When rhombohedral Ni2GaAl3As2 [R3m, #160] (nonmagnetic calculation) is calculated with r²SCAN, the density is 5.05 g/cm³, the cohesive energy is 3.87 eV/atom and the states at Fermi level is 0.45 per eV per atom.
We ran r2SCAN+U on rhombohedral ScMoO3 [R-3, #148] and found that its density is 5.27 g/cm³ and its energy above competing phases is 22 meV/atom.
We ran rev-vdW-DF2 on YSbS3 [Pnma] and found that its density is 4.49 g/cm³ and its energy above competing phases is 21 meV/atom.
When WO2 [Pbcn] is calculated with r2SCAN+U, the density is 10.26 g/cm³. When WO2 (monoclinic, P21/c) is measured, the density is 10.8 g/cm³ (298 K).
When Cs3MgInSn3 [P21/m] is calculated with r²SCAN, the density is 4.01 g/cm³, the energy above competing phases is 37 meV/atom and the cohesive energy is 2.31 eV/atom.
We ran r2SCAN+rVV10 on VMoS4F [P-1] and found that its density is 4.04 g/cm³, its energy above competing phases is 89 meV/atom, its cohesive energy is 4.72 eV/atom and its states at Fermi level is 0.27 per eV per atom.
We ran r²SCAN on SiO2 [C2/m] and found that its density is 4.08 g/cm³, its energy above competing phases is 195 meV/atom and its cohesive energy is 6.28 eV/atom. Experiment gives SiO2 (amorphous, silica glass) a cohesive energy of 6.42 eV per atom (mean atomisation enthalpy). Experiment gives SiO2 (phase not stated) a density of 2.6 g/cm³ (298 K).
When monoclinic YAu3O6 [C2/m, #12] is calculated with r²SCAN, the density is 9.14 g/cm³, the energy above competing phases is -21 meV/atom and the cohesive energy is 4.28 eV/atom.
We ran r²SCAN on WNi3 [C2/m] and found that its density is 12.85 g/cm³, its cohesive energy is 5.54 eV/atom and its states at Fermi level is 0.484 per eV per atom.
We ran r²SCAN on monoclinic WMo2N3 [C2/m, #12] and found that its density is 10.54 g/cm³, its energy above competing phases is 14 meV/atom, its cohesive energy is 6.12 eV/atom and its states at Fermi level is 0.22 per eV per atom.
When rhombohedral zinc metasilicate [R-3, #148] is calculated with r²SCAN, the density is 3.03 g/cm³, the energy above competing phases is 114 meV/atom and the cohesive energy is 5.31 eV/atom. Experimentally, ZnSiO3 (amorphous) has a density of 3.86 g/cm³ (glass).
We ran r²SCAN on trigonal NaSr2AsI2 [P-3m1, #164] and found that its density is 4.12 g/cm³ and its cohesive energy is 3.31 eV/atom.
We ran r2SCAN+rVV10 on rhombohedral GaGeBi2 [R-3m, #166] and found that its density is 7.66 g/cm³, its energy above competing phases is 100 meV/atom, its cohesive energy is 2.95 eV/atom and its states at Fermi level is 0.21 per eV per atom.
We ran r2SCAN+U on CoFeScO4 [R3m] and found that its density is 4.61 g/cm³ and its energy above competing phases is 35 meV/atom.
When hexagonal Sr3AuPO2 [P63/mmc, #194] is calculated with r²SCAN, the density is 6.12 g/cm³, the energy above competing phases is 195 meV/atom, the cohesive energy is 4.51 eV/atom and the states at Fermi level is 0.17 per eV per atom.
When monoclinic Be3Al2C3 [C2/c, #15] (nonmagnetic calculation) is calculated with r2SCAN+rVV10, the density is 2.72 g/cm³ and the cohesive energy is 5.46 eV/atom.
When orthorhombic Ga5Ge2 [Cmc21, #36] is calculated with r²SCAN, the density is 5.08 g/cm³, the energy above competing phases is 7 meV/atom and the cohesive energy is 3.13 eV/atom.
We ran r2SCAN+U+rVV10 on Cr2Ge3O10 [Cm] and found that its density is 5.72 g/cm³ and its energy above competing phases is 24 meV/atom.
We ran r2SCAN+U+rVV10 on orthorhombic NiNbF8 [P21212, #18] and found that its density is 4.29 g/cm³ and its energy above competing phases is 29 meV/atom.
We ran r²SCAN on trigonal CrAuAl2 [P-3m1, #164] and found that its density is 7.63 g/cm³, its cohesive energy is 3.87 eV/atom and its states at Fermi level is 0.284 per eV per atom.
When GeNb2O5 [P21/c] is calculated with r²SCAN, the density is 5.40 g/cm³, the energy above competing phases is 130 meV/atom and the cohesive energy is 6.27 eV/atom.
We ran r²SCAN on tetragonal Pa2GaC2 [I4/mmm, #139] and found that its density is 11.26 g/cm³, its cohesive energy is 6.61 eV/atom and its states at Fermi level is 0.622 per eV per atom.
We ran r2SCAN+U on rhombohedral LaCoInO5 [R3, #146] and found that its density is 6.77 g/cm³ and its energy above competing phases is 78 meV/atom.
We ran r2SCAN+rVV10 on cubic Ag3Zn [Fm-3m, #225] (nonmagnetic calculation) and found that its density is 9.97 g/cm³, its cohesive energy is 2.78 eV/atom and its states at Fermi level is 0.27 per eV per atom.